{"formula": "KBa₁₄GdNi₁₆O₃₂", "sg": "Pm, No. 6", "xc": "r²SCAN+U", "formation energy per atom [eV/atom]": -1.99}
{"formula": "NiCu₃(111) surface", "sg": "Pm-3m, No. 221", "xc": "RPBE", "ΔE_ads of undissociated H₂S at the RPBE level [eV]": -0.34}
{"formula": "In₇P₅Te₃", "sg": "R3m, No. 160", "xc": "r²SCAN+rVV10", "net magnetic moment μ [Bohr magnetons per atom]": 0.00}
{"formula": "carborundum (SiC)", "sg": "P6₃, No. 173", "xc": "r²SCAN, without spin-orbit coupling, over all directions", "electron band mass [m_e]": 0.41, "experiment": "SiC (phase not stated): electron mass 0.6 m_e"}
{"formula": "Sm₄Re₃Al₅(010) surface", "sg": "P2₁/m, No. 11", "xc": "r2SCAN", "vacuum work function [eV]": 2.94}
{"formula": "Pd₅Se₄(111) surface", "sg": "P2, No. 3", "xc": "the study of adsorption in BEEF-vdW (on RPBE's structures)", "standard deviation of the carbon adsorption energy over the BEEF-vdW ensemble [eV]": 0.22, "BEEF-vdW ensemble standard deviation of the CH₃ adsorption energy [eV]": 0.17, "σ_BEEF-vdW(ΔE_ads(C) − ΔE_ads(CH₃)) [eV]": 0.36}
{"formula": "dysprosium sesquioxide (Dy₂O₃)", "sg": "R-3c, No. 167", "xc": "r2SCAN", "high-frequency dielectric constant ε_∞ (r2SCAN)": 3.92, "experiment": "Dy2O3 (phase not stated): electronic permittivity 3.42 (optical-region permittivity, evaporated thin film, amorphous or polycrystalline)"}
{"formula": "Mn₃Fe₃OsN₇", "sg": "R3, No. 146", "xc": "r2SCAN", "remark": "the magnetic order is undecided", "net magnetic moment μ [Bohr magnetons per atom]": 0.09}